Dy0.5Gd0.5VO3 (Pnma), configurationally random alloy by r2SCAN+U (remark: One of its two starts of the spins gave no result, and may have been far lower, so its energies are only upper limits) -> mixing energy -0.6 meV/atom, interaction parameter -0.012 eV per shared site, net spin moment without the 4f moments of Dy 0.30 μB/atom, density 7.58 g/cm³, volume above Vegard's law -0.1 %
(114)-oriented Bi2NdO4Cl surface (P4/mmm), BiO2 termination above NdCl, from the bulk band edges by HSE06 hybrid DFT (remark: 4f levels left out) -> ionization potential 6.13 eV
copper cadmium gallium sulfide (CuCdGaS3) (Cm), vacant Cd site by r2SCAN with HSE06 band edges (remark: further charges may be stable) -> transition level above valence band (0/-1) 0.33 eV, transition level below conduction band (0/-1) 1.08 eV, transition level above valence band (-1/-2) 0.85 eV, transition level below conduction band (-1/-2) 0.57 eV
Ba3InSe4Br (I4/mcm), Ba vacancy, site 8h at 0.15 0.65 0 by r2SCAN+rVV10 with HSE06 band edges (remark: further charges may be stable) -> unpaired electrons (charge +2) 0.00, unpaired electrons (charge 0) 0.00, unpaired electrons (charge -1) 1, unpaired electrons (charge -2) 0.00
AgScP2S6 (P-31c), Cl on S's site by r2SCAN+rVV10 with HSE06 band edges -> unpaired electrons (charge +1) 0.00, unpaired electrons (charge 0) 1, unpaired electrons (charge -1) 0.00
Bi2(SO4)3 (C2/c), (100) surface, ending in O over O by r2SCAN meta-GGA -> filled surface states above valence top 0.24 eV, tensile surface stress averaged over directions 0.5 N/m
zincblende boron nitride, Hf interstitial migration, q = +4 by RPA+ on HSE06's orbitals (remark: r2SCAN's value in the smaller cell, where this and the later corrections are taken, differs from the larger cell's by 0.25 eV; this method missed its lab check) -> migration barrier (in all three dimensions) 4.26 eV
silver magnesium gallium fluoride (Ag2MgGaF7) (Imma), (013) facet, 2 F termination above F and F, from the bulk band edges by r2SCAN meta-GGA -> ionization potential 6.81 eV
(10-10)-oriented LiClO4·3H2O surface (P6_3mc), 2 O termination above ClOH2 by r2SCAN+rVV10 -> filled surface states above valence top 0.26 eV, tensile surface stress averaged over directions 0.3 N/m
MgP4 (magnesium tetraphosphide) (P2_1/c), (100) facet, half a layer of Mg termination above P, from the bulk band edges by r2SCAN meta-GGA -> ionization potential 4.07 eV
PKU-5 (Al4B6O15), (10-10) surface, ending in O over B (out of BO2), O, BO (out of B4O4) and O, from the bulk band edges by r2SCAN meta-GGA -> electron affinity 1.99 eV
Ge3N4 (P31c), Sb on Ge's site, site 6c at 0.08 0.51 0 by HSE06 hybrid DFT -> transition level above valence band (+1/-1) 3.18 eV, transition level below conduction band (+1/-1) 0.61 eV